Computed values

Q: What does r2SCAN with HSE06 band edges give for interstitial oxygen in antifluorite Li2O?
A: The zero phonon line (hole capture at charge -1) is 3.37 eV and the relaxation energy (hole capture at charge -1) is 2.52 eV.

Task: estimate the HSE06 result for migration of the chlorine interstitial in ZrSiO4 in I41/amd (zircon-type, q = +1).
Answer: migration barrier (along [0 0 1]) 0.22 eV

Task: estimate the r²SCAN result for orthorhombic Ti3Sn.
Answer: formation energy -0.34 eV/atom

Q: What does r2SCAN with HSE06 band edges give for Zn on In's site in CuZn2InSe4 in I-42m (remark: further charges may be stable)?
A: The transition level above valence band (0/-1) is 0.23 eV and the transition level below conduction band (0/-1) is 1.20 eV.